Li2TaNbO6 (space group R3)
functional: SCAN
remark: doubtful: it includes the strain energy of another functional's geometry
energy of mixing from LiTaO3 and LiNbO3 in the R3c structure: 1.508 meV/atom